Simulation summary

## (100)-oriented RuCo<sub>2</sub>Ni<sub>3</sub>Al<sub>6</sub> surface (P2/m, #10), slab thickness = 18.1 Å
MS-PBEl results
remark: doubtful
work function: 4.67 eV